[OFR2] TiNb2C2 (C2/c, #15), Ag_Ti defect, on 1 of 6 sublattice sites (remark: doubtful: it includes the strain energy of another functional's geometry): substitution energy = 4.11 eV
[r²SCAN] tetragonal Be12Ti, Hf_Ti defect, on 1 of 4 sublattice sites: substitution energy = -0.07 eV
[r²SCAN+SOC] ZrMoAl6 (P4/mmm), Hf substituting for Zr, 1 in 4: substitution energy = 0.29 eV
[r²SCAN] Ga3AlAsSb3 (P1, #1), Ge_Sb defect (site 2 of 3), on 1 of 12 sublattice sites: substitution energy = 0.79 eV